Within r2SCAN+rVV10, orthorhombic PdSrSb2 (Cmcm) is found to have a dNN(Pd–Sb) of 2.63 Å and a dNN(Sr–Sb) of 3.46 Å.
monoclinic AlZn6Ag3 (P21/m) was studied in r²SCAN, where its Bader partial charge averaged over Ag sites equals -0.38 e, its Bader partial charge averaged over Zn sites equals 0.07 e and its Bader partial charge averaged over Al sites equals 0.72 e.